First-principles data

- Ba$_2$LaAlSe$_5$ in #36, (010)-oriented surface, outermost layer Se, subsurface Se: r2SCAN+rVV10 occupied surface-state energy referenced to the valence band top 0.82 eV, mean of the two principal surface stresses (tension positive) -0.3 N/m
- Re$_3$S$_4$Br in #14, (011)-oriented surface, outermost layer Br, subsurface S: r2SCAN meta-GGA occupied surface-state energy referenced to the valence band top 0.34 eV, empty surface state depth below E$_C$ 0.71 eV, mean of the two principal surface stresses (tension positive) 0.1 N/m
- chalcopyrite MgSiAs$_2$, (101)-oriented surface, outermost layer half a plane of As, subsurface Mg: r2SCAN meta-GGA occupied surface-state energy referenced to the valence band top 0.29 eV, empty surface state depth below E$_C$ 0.36 eV, mean of the two principal surface stresses (tension positive) 2.3 N/m
- C$_{12}$H$_{12}$HoNaO$_{12}$ in #20, (001)-oriented surface, outermost layer 2 H (out of CH$_2$), subsurface O, O, O, C (out of CH$_2$) and H: r2SCAN+rVV10 (remark: 4f levels left out) occupied surface-state energy referenced to the valence band top 0.11 eV, mean of the two principal surface stresses (tension positive) -0.1 N/m
- BaSe$_3$ in #113, (001)-oriented surface, outermost layer 2 Se, subsurface Se: r2SCAN+rVV10 occupied surface-state energy referenced to the valence band top 0.39 eV, empty surface state depth below E$_C$ 0.16 eV, mean of the two principal surface stresses (tension positive) 0.9 N/m
- Y3CuGeS7 in P63, (10-10) surface, ending in half a plane of Cu over 2 S: r2SCAN meta-GGA occupied surface-state energy referenced to the valence band top 0.35 eV, mean of the two principal surface stresses (tension positive) 0.0 N/m
- cubic Tm$_2$O$_3$, (201)-oriented surface, outermost layer O (out of TmO$_2$), subsurface Tm, TmO (out of TmO$_2$) and 2 O: r2SCAN meta-GGA (remark: 4f levels left out) occupied surface-state energy referenced to the valence band top 1.42 eV, empty surface state depth below E$_C$ 1.68 eV, mean of the two principal surface stresses (tension positive) -0.5 N/m
- rock-salt CsF in Fm-3m, (110) surface, ending in CsF over CsF: r2SCAN meta-GGA occupied surface-state energy referenced to the valence band top 0.33 eV, mean of the two principal surface stresses (tension positive) 0.3 N/m